Within r2SCAN+SOC, Nb substituting for Ta in TaW6Mo (space group P4/mmm) (1 in 4) is found to have a substitutional energy of 0.18 eV. Within r2SCAN-L, Ni9Ge2As (space group P4/mmm, tetragonal) (remark: doubtful: the average over energy may be far from the value at the Fermi level itself, and can even change the other way) is found to have a density of states within about 0.4 eV of the Fermi energy of 0.674 states/eV per atom. A neutral selenium monovacancy (site 4 of 7) in ordered W0.75Mo0.25S0.25Se1.75 (space group Pm, monoclinic) (supercell of 24 atoms) was studied in r2SCAN+rVV10, where its mean radial displacement of the defect's first coordination shell (positive outward) equals -0.059 Å and its maximum host-atom displacement Δr_max equals 0.067 Å. Within HSE06, a K3InBr4(100) slab (space group I4/mmm, tetragonal) (film thickness 16.3 Å) is found to have a γ_surf of 0.09 J/m².